amorphous InGaZnO4, In atom (neighbours O at 2.01, 2.03, 2.17, 2.18 and 2.48 Å; nearest metal Ga at 3.03 Å), defect-free quenched configuration #4 | r2SCAN ΔSCF (remark: not checked against measurements; a learned potential made the glass) | ΔBE(In 3d) relative to the In mean in the defect-free film: -0.10 eV